| compound | symmetry | system | functional | remark | result |
|---|---|---|---|---|---|
| Sc2MnFeCGe2 | Cm | (010) surface, 5.5 Å film | PBEsol | - | magnetic moment per atom 0.4 μB/atom |
| Ti3Pt2Zn | Pmma | Zr substituting for Ti (next to 4 Pt, 4 Ti and 4 Zn), 1 in 12 | r2SCAN | doubtful | net μ<sub>spin</sub> per cell 7.13 Bohr magnetons; maximum local spin moment 0.628 Bohr magnetons |